Formula, System, Theory, Remark, Result
gaseous TaCl4(SMe), name: tetrachloro(methanethiolato)tantalum, PBE0-D3(BJ)//ωB97X-D3(BJ), not checked against measurements, IE_v 9.61 eV; adiabatic ionization energy (AIE) 8.69 eV; E(neutral) − E(anion) with both at the neutral equilibrium geometry 2.15 eV; adiabatic electron affinity 2.41 eV; first VDE of the corresponding monoanion 2.66 eV
gaseous Co(NH2)2, name: diamidocobalt, PBE0-D3(BJ)//ωB97X-D3(BJ), not checked against measurements, IE_v 8.10 eV; adiabatic ionization energy (AIE) 7.91 eV; adiabatic electron affinity 0.83 eV; first VDE of the corresponding monoanion 1.02 eV